Q: What does r2SCAN give for cubic Fr2YAgF6 (space group Fm-3m)?
A: The mean Bader basin volume (Fr) is 37.2 Å³, the mean Bader basin volume (Ag) is 19.5 Å³, the mean Bader basin volume (Y) is 12.1 Å³ and the mean Bader basin volume (F) is 15.8 Å³.

Task: estimate the r2SCAN+U result for cubic Cu3MgMn4O12 (space group Im-3).
Answer: mean Bader basin volume (Cu) 9.0 Å³, mean Bader basin volume (Mg) 5.4 Å³, mean Bader basin volume (Mn) 6.5 Å³ and mean Bader basin volume (O) 10.5 Å³

Task: estimate the r2SCAN+rVV10 result for triclinic RbAcSn2Br8 (space group P-1).
Answer: mean Bader basin volume (Rb) 29.0 Å³, mean Bader basin volume (Ac) 25.9 Å³, mean Bader basin volume (Sn) 26.6 Å³ and mean Bader basin volume (Br) 41.5 Å³

Q: What does r2SCAN give for orthorhombic FeCo6Rh (space group Amm2)?
A: The mean Bader basin volume (Fe) is 10.6 Å³, the mean Bader basin volume (Co) is 11.0 Å³ and the mean Bader basin volume (Rh) is 15.2 Å³.

Task: estimate the r2SCAN result for hexagonal ordered Hf0.5Zr0.5Pd2Al (space group P-6m2).
Answer: mean Bader basin volume (Hf) 14.0 Å³, mean Bader basin volume (Zr) 14.0 Å³, mean Bader basin volume (Pd) 22.7 Å³ and mean Bader basin volume (Al) 8.3 Å³

Q: What does r2SCAN give for rhombohedral BeB12C2 (space group R-3m)?
A: The mean Bader basin volume (Be) is 2.0 Å³, the mean Bader basin volume (B) is 6.7 Å³ and the mean Bader basin volume (C) is 14.7 Å³.

Task: estimate the r2SCAN+U result for monoclinic Fe3O4F2 (space group C2/m).
Answer: mean Bader basin volume (Fe) 7.4 Å³, mean Bader basin volume (O) 12.5 Å³ and mean Bader basin volume (F) 11.7 Å³

Task: estimate the r2SCAN result for tetragonal LaScRhSi2 (space group I-4m2).
Answer: mean Bader basin volume (La) 21.7 Å³, mean Bader basin volume (Sc) 10.9 Å³, mean Bader basin volume (Rh) 23.1 Å³ and mean Bader basin volume (Si) 21.1 Å³